Calculated properties

Mg (space group I4/mmm), (110) surface, ending in Mg over Mg; DFT-r2SCAN; vertical relaxation of surface magnesium (negative towards the centre of the slab) 0.02 Å
hexagonal BGe2Mn6 (space group P-62m), (10-10) slab, Mn termination above Ge; DFT-r2SCAN; vertical relaxation of surface manganese (negative towards the centre of the slab) -0.04 Å
cubic Bi12O20Y (space group I23), (100) slab, 2 O termination above 2 Bi; DFT-r2SCAN; vertical relaxation of surface oxygen (negative towards the centre of the slab) -0.17 Å
GaRuSbO6 (space group P42nm), (110) surface, ending in O (out of 3 O) over 2 O (out of 3 O) and Ga2Ru2Sb2O6; DFT-r2SCAN; vertical relaxation of surface oxygen (negative towards the centre of the slab) -0.08 Å
low-temperature Co3Sn2, (101) slab, Sn termination above Co2Sn; DFT-r2SCAN; vertical relaxation of surface tin (negative towards the centre of the slab) 0.03 Å
hexagonal FeNb4S8 (space group P6_3/mmc), (10-11) slab, a half-occupied layer of Fe termination above 2 S, 2 S and 4 Nb; DFT-r2SCAN; vertical relaxation of surface iron (negative towards the centre of the slab) -1.06 Å
Ba6Bi3O (space group Cmc21), (010) surface, ending in 2 Ba over Ba; r²SCAN+rVV10; vertical relaxation of surface barium (negative towards the centre of the slab) -0.25 Å
orthorhombic BLa6N3O6 (space group Cmcm), (011) slab, ON (out of LaO2N) termination above LaO (out of LaO2N) and La; DFT-r2SCAN; vertical relaxation of surface nitrogen (negative towards the centre of the slab) -0.03 Å; vertical relaxation of surface oxygen (negative towards the centre of the slab) -0.17 Å
trigonal Ba3Ga2O8Zr (space group P-3m1), (10-10) slab, BaGaO2 termination above 2 O; DFT-r2SCAN; vertical relaxation of surface oxygen (negative towards the centre of the slab) 0.07 Å; vertical relaxation of surface barium (negative towards the centre of the slab) 0.20 Å; vertical relaxation of surface gallium (negative towards the centre of the slab) -0.95 Å
low-temperature 4H-strontium manganese trioxide, (110) slab, Sr termination above O; r²SCAN+U; vertical relaxation of surface strontium (negative towards the centre of the slab) -0.26 Å
tetragonal ordered GeTe0.8Se0.2 (space group I4/mmm), (310) slab, Ge5Te4Se termination above Ge5Te4Se; r²SCAN+rVV10; vertical relaxation of surface tellurium (negative towards the centre of the slab) -0.03 Å; vertical relaxation of surface selenium (negative towards the centre of the slab) -0.36 Å
monoclinic La6P2SSe3 (space group C2/m), (11-2) slab, La6P2SSe3 termination above La6P2SSe3; r²SCAN+rVV10; vertical relaxation of surface lanthanum (negative towards the centre of the slab) -0.15 Å; vertical relaxation of surface phosphorus (negative towards the centre of the slab) 0.01 Å; vertical relaxation of surface selenium (negative towards the centre of the slab) 0.12 Å; vertical relaxation of surface sulfur (negative towards the centre of the slab) 0.00 Å
NH4AlF4 (space group P42/mbc), (100) surface, ending in F over H; r²SCAN+rVV10; vertical relaxation of surface fluorine (negative towards the centre of the slab) -0.18 Å
Sr3CaGe2 (space group Ibam), (011) surface, ending in Ge over Sr; DFT-r2SCAN; vertical relaxation of surface germanium (negative towards the centre of the slab) -0.41 Å
orthorhombic BaGeSe4Zn (space group Ama2), (010) slab, a half-occupied layer of Ba termination above Se; r²SCAN+rVV10; vertical relaxation of surface barium (negative towards the centre of the slab) -0.52 Å
MAB phase Mn2AlB2 (space group Cmmm), (001) surface, ending in half a plane of Mn over AlB2; DFT-r2SCAN; vertical relaxation of surface manganese (negative towards the centre of the slab) -0.01 Å